Computed values

With PET-OMat-S (machine-learned potential), we obtain for BGa3InSb5 (R3m, rhombohedral) a minimum optical phonon frequency ω_min at the Γ point (imaginary modes negative) of 28.49 cm^-1.
With DFT-r2SCAN, we obtain for Ca3F8Pb (Pm-3m, cubic) a minimum optical phonon frequency ω_min at the Γ point (imaginary modes negative) of 106.0 cm^-1, a one-third of the trace of the high-frequency dielectric tensor of 2.453, a static refractive index n(0) averaged over directions of 1.566 and an optical anisotropy Δn (n_e − n_o) of 0.000.